wurtzite CdS [P6_3mc, No. 186], +2% biaxial strain parallel to (10-10) by HSE06@PBE -> calculated energy band gap 1.96 eV [expt.: unstrained CdS (wurtzite, P63mc): band gap = 2.5 eV]
monoclinic WVTe4 [Cm, No. 8] by PBEsol+DMFT -> calculated energy band gap 0.00 eV
monoclinic Al2Ga3N3As2 [C2, No. 5] by r2SCAN -> calculated direct gap E_g,dir 1.560 eV
C15H15N3O2 [P-1], at 2 GPa by rVV10 -> calculated direct gap E_g,dir 1.325 eV
cubic Ba2UMnS6 [Fm-3m, No. 225] by HISS -> magnetic moment 0.50 μB/atom
monoclinic BaTa2S6 [C2/m, No. 12], +2% biaxial (100) strain at constant perpendicular cell length by HSE06 -> calculated energy band gap 2.03 eV
monoclinic Mg2Zr3O8 [C2/m, No. 12] by HSE06 -> calculated energy band gap 5.45 eV
rhombohedral Ni4CoCu3O8 [R-3m, No. 166], keeping the Pd4CoCu3O8 lattice by PBEsol -> average nearest-neighbor distance 1.875 angstrom, mean Ni-site bond distance (CN = 2) 1.831 angstrom